DFT-PBE run on BaSrTi₂O₆ (Amm2, orthorhombic), N-on-O substitution (NO) (site 3 of 3), 16.7% N doping finished: net spin moment of the cell = 1 μB, largest spin moment on one atom = 0.248 μB
MS2 run on zinc-blende CdSe (F-43m), (110) surface, 4.4 Å film finished: ionization energy = 5.86 eV; vs experiment: CdSe (phase not stated): ionisation energy = 6.62 eV (single crystal, (110) face, 1x1 surface)
DFT-PBEsol run on Li₂HCl (R3̄m, rhombohedral) finished: mean electron effective mass = 0.45 m_e
HSE06@PBE run on SiSe₂(1 1 0) surface (I4̄2d, tetragonal), 6.3-Å-thick slab finished: calculated smallest direct gap = 2.779 eV
DFT-HSE06 run on SnSi₂(1 0 0) surface (C2/m, monoclinic), 6.2 Å slab, dangling bonds saturated with H finished: ionization energy = 5.25 eV
HSE06@PBE run on MgO(0 0 1) surface (Fm3̄m, cubic), 8.5-Å-thick slab finished: electron affinity = 1.48 eV; vs experiment: MgO (rocksalt, Fm-3m): electron affinity = 0.85 eV (300 K)
HSEsol run on Tl₃Al₃P₃SbAs₂ (P31m, trigonal), neutral As-on-Tl antisite defect (AsTl) (next to 1 As and 3 P), cell size N_atoms = 36 finished: calculated widest gap near the Fermi level = 0.832 eV, calculated gap between filled and empty levels = 0.832 eV
DFT-r2SCAN run on HfWO₄(0 1 0) surface (Cmmm, orthorhombic), 6.9-Å-thick slab finished: work function = 3.22 eV
optB88-vdW run on InSb-I, neutral vacant Sb site (VSb), 32-site supercell, μ_In at the In-rich limit (remark: doubtful: it includes the strain energy of another functional's geometry) finished: formation energy = 1.89 eV
DFT-PBE run on HfZr3O8 (I-42m), neutral H interstitial, 24-atom cell, from the pure elements finished: formation energy = 2.67 eV
DFT-PBE run on Sc₂GaN₃(101̄0) surface (P3̄m1, trigonal), 5.5-Å-thick slab finished: calculated smallest direct gap = 2.156 eV
r²SCAN+D3(BJ) run on PbHgTe2 (P3m1), sheet, 2 layers finished: mean distance to the nearest neighbour = 2.890 Å, height between the outermost atoms = 13.96 Å, mean spacing of the layers = 8.238 Å
PET-MAD-S 1.6 (machine-learned potential) run on ZrTa₂HfN₂ (P4mm, tetragonal), neutral Hf self-interstitial (Hfᵢ), 24-atom supercell, elemental reference states finished: formation energy = 4.80 eV
PBE+D3(BJ) run on BiInSb₂Te₆ (Cm, monoclinic) finished: lattice constant a = 20.02 Å, lattice constant b = 4.302 Å, lattice constant c = 7.409 Å, density = 7.001 g/cm³, mean distance to the nearest neighbour = 3.006 Å, β of the conventional cell = 97.67 °
DFT-r2SCAN run on HfTi₂, slab cut parallel to the (100) plane, ≈7-Å-thick layer, film plane {111} in the underlying cubic frame, outermost Ti exchanged for Nb finished: work function = 4.60 eV
DFT-PBE run on Ni₃Zn₂Al(1 0 1) surface (P4/mmm, tetragonal), 10.7-Å-thick slab finished: work function = 4.24 eV